First-principles data

Compound  Space group  System  Theory  Remark  IP [eV]
Ba4 Hf1 O12 Ru3  R-3m  (0001) surface, Ru-terminated, with Ba beneath, from the bulk band edges  r²SCAN  -  4.15
GaAl3N4  P-43m  (110) surface, ending in Al2N2 over GaAlN2, from the bulk band edges  r²SCAN  -  6.28
Cs3BiO3  P213  (100) surface, ending in O over Cs, BiO and Cs2O, from the bulk band edges  HSE  -  4.96
pseudobrookite-type Ga2TiO5  -  (001) surface, Ga-terminated, with O beneath, from the bulk band edges  HSE  -  7.48
O8 P2 Sr1 Zr1  P-1  (001) surface, terminated by 2 O, with P beneath, from the bulk band edges  r²SCAN  -  8.36
KBiSe2  R-3m  (10-14) surface, ending in Se over KBi, from the bulk band edges  r2SCAN+rVV10  -  4.89
copper(I) azide  I4_1/amd  (100) surface, N-terminated, with CuN beneath, from the bulk band edges  HSE  -  5.58
magnesium sulfide  R3m  (11-20) surface, MgS-terminated, with MgS beneath, from the bulk band edges  r²SCAN  -  6.82
molysite (FeCl3)  R-3  (10-14) surface, ending in Cl over FeCl2, from the bulk band edges  r2SCAN+U+rVV10  -  8.14
lanthanum copper oxytelluride  P4/nmm  (102) surface, CuO-terminated, with Te beneath, from the bulk band edges  HSE  -  4.31
Ga4 Mg1 Mn1 Se8  P-4  (102) surface, MnGa2Se3-terminated, with Se beneath, from the bulk band edges  r2SCAN+rVV10  -  6.30
Cd1 Mg1 Te2  Pmc2_1  (110) surface, Cd1 Mg1 Te2-terminated, with Cd1 Mg1 Te2 beneath, from the bulk band edges  r2SCAN+rVV10  -  5.91
Al2 Fe2 Ir1 Rh1 Ti2  P-4m2  (101) surface, terminated by 2 Ti, with RhIr beneath, from the bulk band edges  HSE  -  3.33
Ba2 Mg1 O6 Se1  Fm-3m  (111) surface, terminated by a half layer of Mg, with Ba beneath, from the bulk band edges  r²SCAN  -  3.93
orthorhombic silicon disulfide  -  (100) surface, S-terminated, with Si beneath, from the bulk band edges  HSE  -  6.88
β-silicon triboride  -  (011) surface, terminated by 2 B, with SiB3 beneath, from the bulk band edges  HSE  -  6.71
B2 C2 Mg1  Cmce  (001) surface, terminated by a half layer of Mg, with BC3, B6C2 and BC3 beneath, from the bulk band edges  HSE  -  3.74
Sr5Ge2P6  Pbam  (110) surface, ending in Sr over P, Sr and GeP, from the bulk band edges  r2SCAN+rVV10  -  2.18
strontium scandate  Pnma  (100) surface, Sr-terminated, with O beneath, from the bulk band edges  r²SCAN  -  4.26
F1 S1 Sm1  P4/nmm  (100) surface, F1 S1 Sm1-terminated, with F1 S1 Sm1 beneath, from the bulk band edges  HSE  4f levels left out  6.11
B14 Ca1 Mg1  Imma  (010) surface, CaMg-terminated, with B beneath, from the bulk band edges  HSE  -  3.98
In1 Na1 S2  R-3m  (10-14) surface, S-terminated, with NaIn beneath, from the bulk band edges  HSE  -  6.03
Sb2AsSe2  C2/m  (10-1) surface, ending in Sb over Se and As, from the bulk band edges  r2SCAN+rVV10  -  4.16
S3 Sb16 Se21  P-1  (001) surface, terminated by 4 Se, with 4 Sb beneath, from the bulk band edges  HSE  -  5.49